SiO2 on the polar faces of 4H-SiC, C atom (bonded to 4 Si at 1.86 to 1.90 Å; 0.7 Å into the 4H-SiC from the interface at the C face (000-1) of 4H-SiC) in a stack
functional: PBEsol ΔSCF on HSE06 geometries
remark: atoms' shifts narrowly missed their lab check; one small model of the interface
core-level shift (CLS) of C 1s from its mean binding energy at interior sites of the 4H-SiC: 0.20 eV
initial-state part of the C 1s XPS chemical shift, measured from the mean peak position inside the 4H-SiC: -0.02 eV
screening contribution to the C 1s binding energy shift relative to the average in the 4H-SiC interior: 0.22 eV

dried amorphous SiO2, with strained, exposed Si and 1.4 free OH per nm², C atom (bonded to 3 H and Si; C-Si 1.84 Å) of intact adsorbed SiMe3(OEt), coverage 0.69 per nm²
functional: PBEsol ΔSCF on r2SCAN+rVV10 geometries
remark: not checked against measurements; one small patch, and a learned potential made the glass; the surface is metastable, as it has a lower form
core-level C 1s binding-energy shift (relative to C bonded to 3 H and Si in gaseous SiMe3(OEt)): 0.15 eV

bare Ru(0001), C atom (bonded to 3 H and C) of intact adsorbed EtSH, coverage 0.99 per nm²
functional: PBEsol ΔSCF on r2SCAN+rVV10 geometries
remark: not checked against measurements; at best metastable, as a reacted form is lower
core-level C 1s binding-energy shift (relative to C bonded to 3 H and C in gaseous EtSH, after adding the adsorbate-free surface's work function): -0.68 eV

bare, unpassivated (110) NiAl, C atom (bonded to 3 H and N; one of 4 alike) of intact adsorbed SiH2(NMe2)2, adsorption density 1.08 nm⁻²
functional: PBEsol ΔSCF on r2SCAN+rVV10 geometries
remark: not checked against measurements; the hole is probably overscreened in this small cell
core-level C 1s binding-energy shift (relative to C bonded to 3 H and N in gaseous SiH2(NMe2)2, after adding the adsorbate-free surface's work function): -0.33 eV

Si(100)-(2×1), with one OH and one H on each dimer, and every OH on the same side of the row, C atom (in C3H9Si; bonded to 3 H and Si; one of 3 alike) of the adsorbed product of the step O-H* + SiMe3(NMe2) → O-SiMe3* + HNMe2, coverage 0.85 per nm²
functional: HSE06 ΔSCF on r2SCAN+rVV10 geometries
remark: not checked against measurements; the product may have lower forms
shift in carbon 1s binding energy from its value for C bonded to 3 H and one Si in N,N-dimethyltrimethylsilylamine vapour: -1.09 eV

bare, unpassivated (110) RuAl, C atom (in C8H10O2Ru; bonded to 2 H, C and Ru; one of 2 alike) of reacted tricarbonyl(2,3-dimethylbutadiene)ruthenium (split into C8H10O2Ru (on Al and Ru) and CO (on Ru)), adsorption density 1.00 nm⁻²
functional: r2SCAN ΔSCF on r2SCAN+rVV10 geometries
remark: not checked against measurements; other products may be lower; a charge-transfer final state, so the main line may lie higher
core-level C 1s binding-energy shift (relative to C bonded to 2 H, C and Ru in gaseous Ru(dmbd)(CO)3, after adding the adsorbate-free surface's work function): -1.74 eV
final-state (screening) part of the C 1s shift (relative to C bonded to 2 H, C and Ru in gaseous Ru(dmbd)(CO)3, after adding the adsorbate-free surface's work function): -2.08 eV

amorphous HfO2 with 6.7 OH per nm², C atom (in C3H7Cl2Si; bonded to 2 H, C and Si) of reacted Si(nPr)Cl3 (split into C3H7Cl2Si (on O) and Cl (on Hf)), coverage 0.84 per nm²
functional: HSE06 ΔSCF on r2SCAN+rVV10 geometries
remark: not checked against measurements; one small patch, and a learned potential made the glass; other products may be lower
core-level C 1s binding-energy shift (relative to C bonded to 2 H, C and Si in gaseous Si(nPr)Cl3): -1.68 eV

C (space group Fd-3m), Si on C's site next to interstitial H, charge -1, atom: C with 3 C at 1.49 to 1.54 Å and 1 Si at 1.74 Å, 1.7 Å from the defect
functional: PBEsol ΔSCF on r2SCAN geometries
remark: such values missed their lab check
C 1s XPS chemical shift relative to the defect-free host: -2.56 eV

bare TiN(100), C atom (bonded to 3 H and Ga, and to Ti of the surface) of intact adsorbed GaMe3, coverage 0.86 per nm²
functional: PBEsol ΔSCF on r2SCAN+rVV10 geometries
remark: not checked against measurements; the hole is probably overscreened in this small cell
C 1s core-level shift relative to C bonded to 3 H and Ga in gas-phase GaMe3, with the work function of the adsorbate-free surface added: -2.24 eV

bare α-Al2O3(0001), C atom (bonded to 3 H and C; one of 4 alike) of intact adsorbed Si(OEt)4, coverage 0.73 per nm²
functional: PBEsol ΔSCF on r2SCAN+rVV10 geometries
remark: not checked against measurements
core-level C 1s binding-energy shift (relative to C bonded to 3 H and C in gaseous Si(OEt)4): 0.64 eV

bare a-InGaZnO4, C atom (bonded to 3 C and Pt) of intact adsorbed Pt(MeCp)Me3, adsorption density 0.86 nm⁻²
functional: r2SCAN ΔSCF on r2SCAN+rVV10 geometries
remark: not checked against measurements; one small patch, and a learned potential made the glass
core-level C 1s binding-energy shift (relative to C bonded to 3 C and Pt in gaseous Pt(MeCp)Me3): 0.53 eV
initial-state part of the C 1s shift (relative to C bonded to 3 C and Pt in gaseous Pt(MeCp)Me3): 1.58 eV
final-state (screening) part of the C 1s shift (relative to C bonded to 3 C and Pt in gaseous Pt(MeCp)Me3): -1.05 eV

bare NiSi (010) substrate (Pnma axes, b < a, c), C atom (bonded to 2 H, C and Al; one of 2 alike) of intact adsorbed AlEt3, adsorption density 0.89 nm⁻²
functional: r2SCAN ΔSCF on r2SCAN+rVV10 geometries
remark: not checked against measurements; the thin slab distorts; the surface is metastable, as it has a lower form; at best metastable, as a reacted form is lower
core-level C 1s binding-energy shift (relative to C bonded to 2 H, C and Al in gaseous AlEt3, after adding the adsorbate-free surface's work function): -1.61 eV
initial-state part of the C 1s shift (relative to C bonded to 2 H, C and Al in gaseous AlEt3, after adding the adsorbate-free surface's work function): 0.23 eV
final-state (screening) part of the C 1s shift (relative to C bonded to 2 H, C and Al in gaseous AlEt3, after adding the adsorbate-free surface's work function): -1.84 eV